First-principles data

Task: estimate the optB86b-vdW on r2SCAN geometries result for rhenium diffusing by the vacancy mechanism in MoC in P6̄m2, hexagonal (substituting for Mo, as a complex with a vacant Mo site) (remark: the same calculation in r2SCAN missed its lab check; a structure wasn't relaxed in its final electronic state).
Answer: Q at fixed vacancy concentration 3.27 eV

Q: What does RPBE on r2SCAN geometries give for Rh migration by the vacancy mechanism in TaC in Fm-3m (on Ta's site, paired with a vacancy of Ta) (remark: the same calculation in r2SCAN missed its lab check)?
A: The Q at fixed vacancy concentration is 4.11 eV.

Task: estimate the PBEsol on r2SCAN geometries result for cadmium diffusing by the vacancy mechanism in ZrC in Fm3̄m, cubic (substituting for Zr, as a complex with a vacant Zr site) (remark: the same calculation in r2SCAN missed its lab check; an upper bound; a lower path may be missing).
Answer: Q at fixed vacancy concentration 1.78 eV

Task: estimate the r2SCAN meta-GGA result for vanadium diffusing by the vacancy mechanism in Mo₃Al in Pm3̄n, cubic (substituting for Mo, as a complex with a vacant Mo site) (remark: this method missed its lab check; an upper bound).
Answer: Q at fixed vacancy concentration 3.31 eV

Q: What does r2SCAN meta-GGA give for hafnium diffusing by the vacancy mechanism in TiSi₂ in Cmcm, orthorhombic (Ti-site substitution plus Ti vacancy, a < c < b cell convention) (remark: this method missed its lab check)?
A: The Q at fixed vacancy concentration is 5.61 eV.

Q: What does optB86b-vdW on r2SCAN geometries give for indium diffusing by the vacancy mechanism in TiSi in Pnma, orthorhombic (replacing silicon, paired with a silicon vacancy, with b < c < a) (remark: the same calculation in r2SCAN missed its lab check)?
A: The Q at fixed vacancy concentration is 2.85 eV.

Q: What does r2SCAN meta-GGA give for gold diffusing by the vacancy mechanism in VN in P6̄m2, hexagonal (substituting for N, as a complex with a vacant N site) (remark: this method missed its lab check; an upper bound)?
A: The Q at fixed vacancy concentration is 2.53 eV.

Task: estimate the RPBE on r2SCAN geometries result for Fe migration by the vacancy mechanism in IrO2 in P42/mnm (on Ir's site, paired with a vacancy of Ir) (remark: the same calculation in r2SCAN missed its lab check; a saddle isn't fully relaxed; a lower path may be missing).
Answer: Q at fixed vacancy concentration 3.81 eV

Q: What does RPBE on r2SCAN geometries give for lithium diffusing by the vacancy mechanism in NbC in Fm3̄m, cubic (substituting for Nb, as a complex with a vacant Nb site) (remark: the same calculation in r2SCAN missed its lab check; the ideal crystal is unstable in this method; may not be converged with the cell's size)?
A: The Q at fixed vacancy concentration is 4.44 eV.

Q: What does r2SCAN meta-GGA give for silver diffusing by the vacancy mechanism in RhSi in Pnma, orthorhombic (substitutional on the Rh site, paired with a Rh vacancy, b < a < c setting) (remark: this method missed its lab check; an upper bound)?
A: The Q at fixed vacancy concentration is 2.82 eV.

Q: What does RPBE on r2SCAN geometries give for Rh migration by the vacancy mechanism in TiTaN2 in I41/amd (an ordered alloy, on N's site, paired with a vacancy of N) (remark: the same calculation in r2SCAN missed its lab check)?
A: The Q at fixed vacancy concentration is 1.95 eV.

Task: estimate the PBEsol on r2SCAN geometries result for chromium diffusing by the vacancy mechanism in NbB₂ in P6/mmm, hexagonal (substituting for Nb, as a complex with a vacant Nb site) (remark: the same calculation in r2SCAN missed its lab check).
Answer: Q at fixed vacancy concentration 5.46 eV

Task: estimate the optB86b-vdW on r2SCAN geometries result for lanthanum diffusing by the vacancy mechanism in TaSi₂ in P6₂22, hexagonal (substituting for Si, as a complex with a vacant Si site) (remark: the same calculation in r2SCAN missed its lab check).
Answer: Q at fixed vacancy concentration 0.05 eV

Q: What does PBEsol on r2SCAN geometries give for copper diffusing by the vacancy mechanism in Mo₃Si in Pm3̄n, cubic (substituting for Mo, as a complex with a vacant Mo site) (remark: the same calculation in r2SCAN missed its lab check; an upper bound)?
A: The Q at fixed vacancy concentration is 1.70 eV.

Q: What does optB86b-vdW on r2SCAN geometries give for rhodium diffusing by the vacancy mechanism in HfB₂ in P6/mmm, hexagonal (substituting for Hf, as a complex with a vacant Hf site) (remark: the same calculation in r2SCAN missed its lab check; may not be converged with the cell's size)?
A: The Q at fixed vacancy concentration is 4.47 eV.

Task: estimate the PBEsol on r2SCAN geometries result for sodium diffusing by the vacancy mechanism in TiC in Fm3̄m, cubic (substituting for Ti, as a complex with a vacant Ti site) (remark: the same calculation in r2SCAN missed its lab check; a lower path may be missing).
Answer: Q at fixed vacancy concentration 2.48 eV